Computed values

vdW-DF-C09 predicts that C₁₂H₁₀Br₂ZnN₂O₄ (space group P-1, #2) (remark: doubtful: it includes the strain energy of another functional's geometry) has a formation energy per atom of -0.35 eV/atom. DFT-LDA predicts that AlNiZn₂ (space group P6₃/mmc, #194) (remark: doubtful: it includes the strain energy of another functional's geometry) has a formation energy per atom of -0.29 eV/atom. MS-PBEl predicts that CdHg₂Te₃ (space group I4/mmm, #139) (remark: doubtful: it includes the strain energy of another functional's geometry) has a formation energy per atom of -0.12 eV/atom. MACE-MPA-0 (machine-learned potential) gives CoFe₅Pt (space group R3m, #160) a formation energy per atom of 0.07 eV/atom. PET-OMat-S (machine-learned potential) predicts that Ca₃MgN₂P₂Zn₂ (space group Pm, #6) has a formation energy per atom of -0.78 eV/atom. DFT-LDA gives Fe₅Ge (space group P4/mmm, #123) (remark: doubtful: it includes the strain energy of another functional's geometry) a formation energy per atom of 0.05 eV/atom. optB88-vdW gives Ge₁₁Si (space group C222, #21) (remark: doubtful: it includes the strain energy of another functional's geometry) a formation energy per atom of 0.02 eV/atom. GGA-PBEsol predicts that Bi₂IInS₄ (space group C2/m, #12) has a formation energy per atom of -0.52 eV/atom.